Calculated properties

Compound; Space group; System; Method; Remark; Surface formation energy [J/m^2]
CdCu2In2Se5; Cm; (010) facet, 8.3 Å slab; DFT (r2SCAN); -; 0.41
BaAu2P4; Fddd; (100) surface, 4.9 Å film; DFT (r2SCAN); doubtful: it includes the strain energy of another functional's geometry; 0.84